formula	case	theory	remark	initial-state O 1s binding-energy shift (relative to its element's mean in the defect-free film) [eV]	initial-state O 1s binding-energy shift (relative to the same atom without the defect) [eV]
InGaZnO4 in the amorphous phase	O atom (bonded to 1 In and 2 Ga; 2.90 Å from the defect) at an O vacancy holding two H (charge +2; as one H on metal and a hydroxyl; the missing O was bonded to 2 In and 1 Ga; nearest metals Ga at 1.8 Å, In at 2.1 Å, In at 3.0 Å, Ga at 3.7 Å and Ga at 3.7 Å)	r²SCAN	not checked against measurements; a learned potential made the glass; without the cell's charged background, about 0.2 eV higher per unit of positive charge; with the core hole its sign may differ	0.17	0.42